{"formula": "MgCdO2", "sg": "Fd-3m", "case": "gap: HSE06, wavelength: 589, thickness: 500", "xc": "r²SCAN", "theoretical Kane energy E_P of the lowest direct interband transition [eV]": 0.00}
{"formula": "Cu3Na2CsAs2", "sg": "#166", "xc": "r2SCAN+rVV10", "theoretical Kane energy E_P of the lowest direct interband transition [eV]": 3.06}
{"formula": "HfBa3S5", "sg": "#140", "xc": "r2SCAN+rVV10", "theoretical Kane energy E_P of the lowest direct interband transition [eV]": 3.67}
{"formula": "Cs2Si2Se5", "sg": "C2/c", "xc": "r2SCAN+rVV10", "theoretical Kane energy E_P of the lowest direct interband transition [eV]": 0.00}